When a molybdenum atom occupying a bismuth lattice site in Pt2Bi3Te [P-3] (1 out of 18) is calculated with HSE06 hybrid DFT, the density of states within about 0.4 eV of the Fermi energy is 0.373 states/eV per atom.